| compound | space group | case | theory | remark | result |
|---|---|---|---|---|---|
| LiNbO3-type ZnGeO3 | R3c | shear strain of +5.4% between the [1-100] and [11-20] directions | HSE | - | calculated lowest direct bandgap 3.605 eV |
| ordered Ge0.25Si0.75 | I-42d | +3% axial strain in the [100] direction | r²SCAN | - | energy relative to the unstrained structure 7.537 meV/atom; σ (uniaxial, tension positive) 3.954 GPa |
| Co2NiIn3 | C2/m | - | GGA-PBEsol | - | Debye temperature derived from elastic moduli 281.9 K |
| NaCdTeI | R3m | - | HSE | - | calculated lowest direct bandgap 2.177 eV |
| BaCdAg2Zn | F222 | - | HSE | without LO-TO splitting | highest phonon wavenumber at q = 0 (without LO–TO splitting) 128 cm⁻¹ |
| BiSeCl | P6_3mc | - | optB86b-vdW | - | formation enthalpy -0.75 eV atom⁻¹ |
| FrRbK2OBr2 | I4mm | - | r2SCAN+D3(BJ)-ATM | - | static εr 6.9 |
| Ti4AgZn | P4/mmm | - | HSE | - | electronic density of states near the Fermi level (within about 0.4 eV) 0.460 states/eV per atom |
| TaTiSi2 | Amm2 | in the unit cell of ZrTiSi2 | HSE | - | electronic density of states near the Fermi level (within about 0.2 eV) 0.514 states/eV per atom; ⟨vF⟩ 4.598 10⁵ m/s |
| Ga3P2As | Pmn2_1 | - | PET-OMAD-S (machine-learned potential) | without LO-TO splitting | highest phonon wavenumber at q = 0 (without LO–TO splitting) 371 cm⁻¹ |
| ordered CaHf0.5Zr0.5GeO5 | P-1 | - | r²SCAN | doubtful: the cells may differ in a second way, such as a distortion that only some of them made, so their differences needn't come from the stated change | max. Γ phonon freq. (computed cell) 864.9 cm⁻¹ |
| SnPtS2TeSe | C2/m | +1.2% axial strain in the [010] direction | HSE06+D3(BJ) | - | calculated band-gap energy 0.95 eV |